Simulation summary

When Ta₄Ru₂NiPdSn₄ in No. 82 is calculated with DFT-PBEsol, the formation energy from the elements is -0.26 eV/atom.
We ran PET-OMat-S (machine-learned potential) on TeSe2 in P41212 (remark: doubtful: it includes the strain energy of another functional's geometry) and found that its formation energy from the elements is 0.10 eV/atom.
When PdSi₂ (palladium silicide) in No. 58 is calculated with DFT-r2SCAN, the formation energy from the elements is -0.18 eV/atom.
When intermetallic CoAu₅Ga₂Bi₂ in No. 156 is calculated with DFT-r2SCAN, the formation energy from the elements is 0.08 eV/atom.